[r²SCAN ΔSCF on HSE06 geometries] amorphous La2O3/amorphous HfO2 heterostructure, O atom (bonded to 3 La at 2.29 to 2.57 Å; 2.2 Å from the defect's centre; 5.2 Å into the amorphous La2O3 from the interface) at an O vacancy (charge +2; 3.5 Å into the amorphous La2O3 from the interface) in a stack (remark: atoms' shifts narrowly missed their lab check; one small model of the interface; includes a wider rearrangement of the stack): core-level shift (CLS) of O 1s from its mean binding energy inside the pristine (defect-free) amorphous La2O3 = -0.10 eV
[r²SCAN ΔSCF on r²SCAN+rVV10 geometries] clean Co(0001), O atom (bonded to C, and to Co of the surface; one of 2 alike) of intact adsorbed CoCp(CO)2, coverage 1.19 per nm² (remark: not checked against measurements): ΔEB(O 1s) + Φ(adsorbate-free surface), relative to gaseous (C5H5)Co(CO)2, O bonded to C = -3.24 eV, initial-state part of the O 1s shift (relative to O bonded to C in gaseous CoCp(CO)2, after adding the adsorbate-free surface's work function) = 0.02 eV, final-state (screening) part of the O 1s shift (relative to O bonded to C in gaseous CoCp(CO)2, after adding the adsorbate-free surface's work function) = -3.26 eV